hexagonal Sr$_4$Rh$_2$CuZn [P-6m2, No. 187]
functional: r²SCAN+rVV10
free-carrier plasma energy without interband screening: 2.93 eV
smallest principal Drude plasma energy ħω_p: 2.72 eV
lowest plasmon energy: 5.92 eV
−ε$_1$/ε$_2$ at 633 nm: 0.06
solar absorptance at zero transmittance: 46 %
visible transmittance T$_{vis}$ at a film thickness of 10 nm: 37 %

hexagonal MnCoSi [P-62m, No. 189]
functional: r2SCAN
free-carrier plasma energy without interband screening: 3.35 eV
smallest principal Drude plasma energy ħω_p: 3.26 eV
lowest plasmon energy: 20.78 eV
solar absorptance at zero transmittance: 46 %
visible transmittance T$_{vis}$ at a film thickness of 10 nm: 15 %
width of the hyperbolic region: 0.00 eV

cubic CrRh$_3$S$_4$ [P-43m, No. 215]
functional: r2SCAN
free-carrier plasma energy without interband screening: 2.02 eV
lowest plasmon energy: 4.64 eV
optical transparency window width ΔE above the plasmon: 0.00 eV
solar absorptance at zero transmittance: 51 %
visible transmittance T$_{vis}$ at a film thickness of 10 nm: 23 %
mean imaginary part of the interband dielectric function from 800 to 2500 nm: 19

Ca2Pd3Bi [R-3m]
functional: r2SCAN
free-carrier plasma energy without interband screening: 4.71 eV
smallest principal Drude plasma energy ħω_p: 3.85 eV
lowest plasmon energy: 9.49 eV
−ε$_1$/ε$_2$ at 633 nm: 0.66
solar absorptance at zero transmittance: 35 %
visible transmittance T$_{vis}$ at a film thickness of 10 nm: 39 %